Simulation summary

[scalar-relativistic r2SCAN] an isolated pair of neutral Fe and In atoms, lowest electronic state found, positive if the In end is positive: electric dipole moment μ(r = 1.3 Å) = -2.03 D, electric dipole moment μ(r = 1.4 Å) = -0.82 D, electric dipole moment μ(r = 1.5 Å) = 0.02 D, electric dipole moment μ(r = 1.6 Å) = -0.08 D, electric dipole moment μ(r = 1.8 Å) = -0.24 D, electric dipole moment μ(r = 2 Å) = -0.35 D
[scalar-relativistic r2SCAN] isolated neutral B–V atom pair, for the lowest state found, signed by the polarity of the vanadium end: electric dipole moment μ(r = 0.1 Å) = 1.85 D, electric dipole moment μ(r = 0.125 Å) = 3.20 D, electric dipole moment μ(r = 0.15 Å) = 3.15 D, electric dipole moment μ(r = 0.2 Å) = 2.90 D, electric dipole moment μ(r = 0.25 Å) = 2.61 D, electric dipole moment μ(r = 0.3 Å) = 2.34 D